Calculated properties

TiPdIn (P6$_3$/mmc, hexagonal), neutral N in an interstitial position (N$_{\mathrm{i}}$), 36-atom supercell
functional: DFT-r2SCAN
displacement d$_{max}$ of the most displaced host atom: 0.344 Å

Sc2Cu2Bi (P4/mbm), neutral Cu vacancy, 30-atom cell
functional: DFT-r2SCAN
displacement d$_{max}$ of the most displaced host atom: 0.088 Å

YPd$_3$AuB (P$\bar{3}$1m, trigonal), neutral B interstitial (B$_{\mathrm{i}}$), 36-atom supercell
functional: DFT-r2SCAN
displacement d$_{max}$ of the most displaced host atom: 0.535 Å

Sr$_2$Ga$_2$Ge (C2/m, monoclinic), neutral Kr in an interstitial position (Kr$_{\mathrm{i}}$), 30-atom supercell
functional: DFT-r2SCAN
displacement d$_{max}$ of the most displaced host atom: 0.664 Å

Mg$_6$Ag$_5$Sn (C2/m, monoclinic), neutral vacancy on the Mg sublattice (V$_{\mathrm{Mg}}$) (14-fold site), 24-atom supercell
functional: DFT-r2SCAN
displacement d$_{max}$ of the most displaced host atom: 0.413 Å

V6Ni7 (R-3m), neutral V vacancy (14-fold site), 52-atom cell
functional: DFT-r2SCAN
remark: doubtful
displacement d$_{max}$ of the most displaced host atom: 1.091 Å

Mg2Ge3O8 (P63mc), neutral Li interstitial, 26-atom cell
functional: DFT-r2SCAN
displacement d$_{max}$ of the most displaced host atom: 0.069 Å

Hf$_3$V$_2$Se$_9$Te (P3m1, trigonal), neutral O in an interstitial position (O$_{\mathrm{i}}$), 45-atom supercell
functional: rVV10
displacement d$_{max}$ of the most displaced host atom: 0.353 Å

Ag$_5$Al (P4/mmm, tetragonal), neutral Al interstitial (Al$_{\mathrm{i}}$), 24-atom supercell
functional: DFT-r2SCAN
displacement d$_{max}$ of the most displaced host atom: 0.893 Å

Ti4V2C3N3 (P3m1), neutral C interstitial, 48-atom cell
functional: DFT-r2SCAN
displacement d$_{max}$ of the most displaced host atom: 0.644 Å

LaCr$_2$Si$_2$C (P4/mmm, tetragonal), neutral vacancy on the La sublattice (V$_{\mathrm{La}}$), 24-atom supercell
functional: DFT-r2SCAN
displacement d$_{max}$ of the most displaced host atom: 0.114 Å

Y$_2$TeS (P6$_3$/mmc, hexagonal), neutral Te interstitial (Te$_{\mathrm{i}}$), 32-atom supercell
functional: DFT-r2SCAN
displacement d$_{max}$ of the most displaced host atom: 2.244 Å

Sr$_2$Zn$_3$Al$_4$Si (P$\bar{4}$m2, tetragonal), neutral Al interstitial (Al$_{\mathrm{i}}$), 30-atom supercell
functional: DFT-r2SCAN
displacement d$_{max}$ of the most displaced host atom: 0.521 Å

Mo$_6$MnTe$_6$ (C2/m, monoclinic), neutral Mo interstitial (Mo$_{\mathrm{i}}$), 26-atom supercell
functional: r²SCAN+rVV10
remark: not the ground state; doubtful
displacement d$_{max}$ of the most displaced host atom: 1.311 Å

WP$_2$ (tungsten diphosphide) (C2/m, monoclinic), neutral C in an interstitial position (C$_{\mathrm{i}}$), 36-atom supercell
functional: DFT-r2SCAN
displacement d$_{max}$ of the most displaced host atom: 0.689 Å

Ba4MgAg2 (P63/mmc), neutral Mg-on-Ag antisite, 42-atom cell
functional: DFT-r2SCAN
displacement d$_{max}$ of the most displaced host atom: 0.189 Å

Ni2B (Pnma), neutral O interstitial, 24-atom cell
functional: DFT-r2SCAN
displacement d$_{max}$ of the most displaced host atom: 0.421 Å

GaB5P6 (Cm), neutral B-on-P antisite (site 2 of 6), 24-atom cell
functional: DFT-r2SCAN
displacement d$_{max}$ of the most displaced host atom: 0.343 Å

Y$_3$Si$_4$ (Cmcm, orthorhombic), neutral Y interstitial (Y$_{\mathrm{i}}$), 28-atom supercell
functional: DFT-r2SCAN
displacement d$_{max}$ of the most displaced host atom: 1.973 Å

Si$_7$C$_4$Ge$_3$ (P1, triclinic), neutral vacancy on the Si sublattice (V$_{\mathrm{Si}}$) (site 2 of 7), 28-atom supercell
functional: DFT-r2SCAN
displacement d$_{max}$ of the most displaced host atom: 0.379 Å

CsC$_2$O$_2$ (C2/m, monoclinic), neutral Cs interstitial (Cs$_{\mathrm{i}}$), 40-atom supercell
functional: DFT-r2SCAN
displacement d$_{max}$ of the most displaced host atom: 0.738 Å

beta-technetium(III) chloride, neutral Cl interstitial (Cl$_{\mathrm{i}}$), 32-atom supercell
functional: r²SCAN+rVV10
displacement d$_{max}$ of the most displaced host atom: 0.965 Å

Ag$_3$VF$_8$ (C222, orthorhombic), neutral F interstitial (F$_{\mathrm{i}}$), 36-atom supercell
functional: DFT-PBEsol
displacement d$_{max}$ of the most displaced host atom: 2.012 Å

CdSnO3 (R3c), neutral F interstitial, 40-atom cell
functional: DFT-HSE06
displacement d$_{max}$ of the most displaced host atom: 0.768 Å